DFT results

crystal; space group; functional; atomic volume [Å³/atom]
KCeCdSe3; Cmcm; r2SCAN+rVV10; 30
ScMgAu2Zn2; P-3m1; r²SCAN; 18
Cs3BiF6; P21/c; r²SCAN; 25
Fr6Zn2O5; Cm; r2SCAN+rVV10; 27
SrMg2Ag2Sn2; R-3m; r²SCAN; 24
Mo2CrSi; P42/mmc; r²SCAN; 14
CoPtN; R-3m; r²SCAN; 11
RbNiFeF6; P312; r2SCAN+U; 16
CoPd3; P4/mmm; r²SCAN; 14
Ti5Ni4Ru; P4/mmm; r²SCAN; 14
RbMnP3O9; R3; r2SCAN+U; 16
Cu2Co3Mn3O16; Cm; r2SCAN+U; 10
LaNiSi3; I4mm; r²SCAN; 17
La6Ge2NS; P21/c; r2SCAN+rVV10; 28
Mn3Pt12Sn; P4/mmm; r²SCAN; 15
Fe2RuZnC; P4/mmm; r²SCAN; 12